Calculations on a neutral platinum monovacancy in PtAuBi6 (C2/m, no. 12) (32-atom supercell) with PBEsol yield a density of states within about 0.4 eV of the Fermi level of 0.483 states/eV per atom.
With BLYP, we obtain for a neutral Cd vacancy in Cd2Hg3Te5 (Cm) (30-atom cell, from the pure elements) (remark: doubtful: it includes the strain energy of another functional's geometry) a defect formation energy of 1.41 eV.
With PBEsol, we obtain for SrNi2Si2N (I4/mmm, no. 139) an elastic constant C33 of 300.0 GPa, an elastic constant C44 of 66.21 GPa, a Poisson's ratio (Hill average) of 0.311, a longitudinal speed of sound in a polycrystal of 6.340 km/s, a transverse speed of sound in a polycrystal of 3.322 km/s and an elastic Debye temperature of 456.3 K.
Calculations on CsCuF3(101) surface (P4/mbm, no. 127) (t_film = 11.7 Å) with CHGNet 0.3.0 (machine-learned potential) yield a surface energy of 0.21 J/m².
Calculations on a sheet of ZrTi2Sn2Se10 with BEEF-vdW yield an electron affinity of 5.59 eV.
With mBJ, we obtain for Ba3SrTa2O9 (P-3m1, no. 164) a calculated widest gap near the Fermi level of 4.671 eV and a calculated gap between filled and empty levels of 4.671 eV.
Calculations on Cr8N(100) surface (P42/mnm, no. 136) (t_film = 8.2 Å) with HSE06 (remark: doubtful: it includes the strain energy of another functional's geometry) yield a surface energy of 3.45 J/m².
With HSE06, we obtain for neutral tellurium on the selenium site (site 1 of 4) in Mn3Se4Te2 (P3m1, no. 156) (36-atom supercell) a largest spin moment on one atom of 3.936 μB.
Calculations on neutral hafnium on the tellurium site (next to 1 Hf and 2 Zr) in a sheet of HfZrS2Te2 (36-atom supercell) with HSE06 yield a calculated widest gap near the Fermi level of 0.351 eV and a calculated gap between filled and empty levels of 0.235 eV.
With r2SCAN, we obtain for antimony on the germanium site (site 2 of 8) in Co3Ni5Ge8 (Pm, no. 6) (1 out of 16) a lattice constant a of 7.934 Å, a lattice constant b of 3.402 Å, a lattice constant c of 7.935 Å, a mean distance from the doped site to its 8 nearest neighbours of 2.606 Å and a change in volume per atom of 1.603 %.
Calculations on a neutral tantalum monovacancy (site 4 of 4) in Ta7VC8 (P-1, no. 2) (32-site supercell, all Δμ = 0 relative to the elemental phases) with r²SCAN+SOC (remark: doubtful: it includes the strain energy of another functional's geometry) yield a defect formation energy of 4.37 eV.
With r2SCAN, we obtain for neutral scandium on the tin site in ScPt9Sn2 (P4/mmm, no. 123) (24-site supercell, all Δμ = 0 relative to the elemental phases) a defect formation energy of -2.87 eV.
With HSE06+D3, we obtain for an isolated sheet of HgBr2 (P-3m1, no. 164) (1L) an electron affinity of 4.54 eV.
With TASK, we obtain for CsAcSSe (R3m, no. 160) a calculated band gap of 4.24 eV.
With PBEsol, we obtain for a neutral nickel monovacancy in LiNiH3 (Pm-3m, no. 221) (40-atom supercell) a density of states within about 0.4 eV of the Fermi level of 0.133 states/eV per atom.
With PBEsol, we obtain for W2Mo5(001) surface (I4/mmm, no. 139) (t_film = 11.0 Å) (remark: doubtful) a density of states within about 0.2 eV of the Fermi level of 0.844 states/eV per atom.